Calculated properties

- ordered Cd₀.₅Zn₀.₅Te₀.₂₅Se₀.₇₅ in No. 5: hybrid DFT (HSE06) calculated band gap Eg 1.78 eV
- Zr2AuN in Cmcm: DFT (r2SCAN) volumetric mass density 10.19 g/cc, ΔE vs. competing phases -25 meV/atom, cohesive energy 6.22 eV per atom, electronic density of states at the Fermi level N(EF) 0.26 per eV per atom